Calculated properties

Sr2ZrTiO6 in P4/mmm, No. 123; PBEsol; formation energy per atom: -3.3 eV/atom
Al2O3 in R3m; r2SCAN; lowest zone-centre optic mode frequency (negative when imaginary): 232.2 cm-1